DFT results

When ThAl2CaO6 (space group Pmn2_1) is calculated with DFT (PBE), the mass per unit volume is 6.51 g/cc, the formation energy with respect to competing phases is 59 meV/atom and the cohesive energy per atom is 6.61 eV atom⁻¹. When BeZr6As2 (space group P-62m) is calculated with r2SCAN meta-GGA, the mass per unit volume is 6.70 g/cc, the formation energy with respect to competing phases is -6 meV/atom, the cohesive energy per atom is 5.63 eV atom⁻¹ and the density of states at the Fermi level is 0.51 per eV per atom. We ran r2SCAN meta-GGA on layered RhLiO2 and found that its mass per unit volume is 6.27 g/cc, its formation energy with respect to competing phases is -29 meV/atom and its cohesive energy per atom is 4.60 eV atom⁻¹. When Os4Co3CuO12 (space group Im-3) is calculated with r2SCAN meta-GGA, the mass per unit volume is 9.64 g/cc, the formation energy with respect to competing phases is 208 meV/atom, the cohesive energy per atom is 5.15 eV atom⁻¹ and the density of states at the Fermi level is 0.22 per eV per atom.